an O vacancy with added NH near the interface of amorphous SiO2 on amorphous InGaZnO4 (model 2) (1.3 Å into the amorphous InGaZnO4 from interface 2) was studied in DFT-r2SCAN (remark: one site in one model; the glass itself may hold the carrier; the passivant doesn't stay bonded at the defect; includes a wider rearrangement of the stack; an unsure charge correction; its depth differs with its charge; the same calculation in HSE06 missed its lab check), where its (+4/+2) charge transition level above the VBM of amorphous InGaZnO$_4$ equals 0.35 eV.

Within DFT-HSE06, O interstitial near the amorphous Al$_2$O$_3$/amorphous InGaZnO$_4$ interface (host a-InGaZnO$_4$, depth from interface 1: 0.5 Å, bonded neighbors: 1 O at q = +2, 2 Ga and 1 Zn at q = -2) (remark: one site in one model; includes a wider rearrangement of the stack; the defect moves or rebonds away from this site; not converged with the cell's size; this method missed its lab check) is found to have a (0/-2) charge transition level above the VBM of amorphous InGaZnO$_4$ of 1.50 eV, a trap depth below the conduction band of amorphous InGaZnO$_4$, 0/-2 transition of 1.12 eV, a (0/-2) charge transition level above the VBM of amorphous Al$_2$O$_3$ of 1.11 eV and a trap depth below the conduction band of amorphous Al$_2$O$_3$, 0/-2 transition of 4.33 eV.

an O vacancy with added 2 H near the interface of amorphous HfO2 on amorphous InGaZnO4 (0.8 Å into the amorphous InGaZnO4 from interface 1) was studied in HISS (remark: one site in one model; the glass itself may hold the carrier; the passivant doesn't stay bonded at the defect; includes a wider rearrangement of the stack; the same calculation in HSE06 missed its lab check), where its (+4/+2) charge transition level above the VBM of amorphous InGaZnO$_4$ equals 3.45 eV.